Computed values

At the SevenNet-l3i5 (machine-learned potential) level, Sr<sub>3</sub>GeO<sub>5</sub> (space group P-43m) shows a volume of 17 Å³ per atom.